[transition-state theory on PBEsol with r2SCAN+rVV10's prefactor] Cu adatom (single) on Cu(111), top layer Cu_3In in composition (remark: not checked against measurements; the added element's arrangement is assumed): jump rate per path along the easiest diffusion direction at 25 °C = 13000 s⁻¹, jump rate per path along the easiest diffusion direction at 100 °C = 630000 s⁻¹, jump rate per path along the easiest diffusion direction at 250 °C = 5.2e+07 s⁻¹, jump rate per path along the easiest diffusion direction at 400 °C = 5.9e+08 s⁻¹